crystal; space group; functional; result; observed
FeIn2O5H; C2/c; r2SCAN+rVV10; "density 6.26 g/cm³; energy above competing phases 117 meV/atom; cohesive energy 4.60 eV/atom"; -
Pb2MnHfO6; R3; r²SCAN; "density 9.88 g/cm³; cohesive energy 5.44 eV/atom"; -
RhVO4; Cmcm; r²SCAN; "density 5.02 g/cm³; energy above competing phases -41 meV/atom; cohesive energy 5.44 eV/atom"; -
La3Pd4Ga7; Immm; r²SCAN; "density 8.09 g/cm³; energy above competing phases 78 meV/atom; cohesive energy 4.21 eV/atom; states at Fermi level 0.51 per eV per atom"; -
BaLuCuS3; Cmcm; r²SCAN; "density 5.83 g/cm³; energy above competing phases -60 meV/atom; cohesive energy 5.14 eV/atom"; -
CeMgW2B8; Amm2; r²SCAN; "density 8.18 g/cm³; energy above competing phases 89 meV/atom; cohesive energy 6.30 eV/atom"; -
Cs2TiAl2As4; P4_2/mcm; r2SCAN+rVV10; "density 4.29 g/cm³; energy above competing phases 12 meV/atom; cohesive energy 3.69 eV/atom"; -
K2Ge2TeO8; C2/m; r2SCAN+rVV10; "density 4.42 g/cm³; energy above competing phases 120 meV/atom; cohesive energy 4.36 eV/atom"; -
NbNiB; Pnma; GGA-PBE; "density 8.10 g/cm³; cohesive energy 6.59 eV/atom; states at Fermi level 0.17 per eV per atom"; -
NaMn2Mo2O10H3; C2/m; r2SCAN+rVV10; "density 3.92 g/cm³; energy above competing phases 8 meV/atom; cohesive energy 5.00 eV/atom"; -
Ag2Se; P21/c; r²SCAN; "density 8.01 g/cm³; energy above competing phases 13 meV/atom; cohesive energy 2.87 eV/atom; states at Fermi level 0.01 per eV per atom"; "Ag2Se (P212121): cohesive energy = 2.91 eV per atom (heats of formation); Ag2Se (orthorhombic, P212121): density = 8.2 g/cm³"
FeCrI2F2; I4_122; r2SCAN+U; "density 4.97 g/cm³; energy above competing phases 75 meV/atom"; -